Simulation summary

crystal & case & functional & remark & result \\
\hline
the reactant complex of the gas-phase protolysis MoH2(EtCp)2 + HCOOH → MoH2(EtCp)(HCOO) + EtCpH & singlet; EtCpH: 1-ethylcyclopentadiene & ωB97M-V//ωB97X-D3(BJ) & not checked against measurements & enthalpy at 298 K relative to the separated reactants -41.3 kJ/mol \\
hydroxylated alpha-Al$_2$O$_3$ (0001) carrying 15.3 × 10¹⁴ bridging OH/cm² & band of the C-H stretch of CH bonded to two C (5 modes per cell) at the reacting site after the step O-H* + SiPh(OMe)3 → O-SiPh(OMe)2* + MeOH, cell area 1.4 nm² & r2SCAN+rVV10 & such values missed their lab check in r2SCAN+rVV10; the product may have lower forms & harmonic wavenumber (intensity-weighted mean) 3162 cm-1; anharmonic wavenumber (Morse estimate) 3035 cm-1; harmonic wavenumber with D in place of H 2340 cm-1 \\
polar orthorhombic (Pca21) HfO2 with Y on 6.25% of the cation sites and V on 6.25% of the cation sites & stress-free, one quasi-random Hf28Y2V2O64 cell & r2SCAN+rVV10 & - & density 9.786 g/cm³; effective polar phonon frequency 238 cm-1 \\
amorphous In-Zn mixed oxide with a molar In-to-Zn ratio of 2:1 & O atom (bonded to 3 In and 1 Zn at 2.09 to 2.18 Å), undefected host, quenched structure no. 8 & HSE06 on r2SCAN geometries & such values missed their lab check; a learned potential made the glass & quadrupole coupling C_Q of ¹⁷O 2.70 MHz \\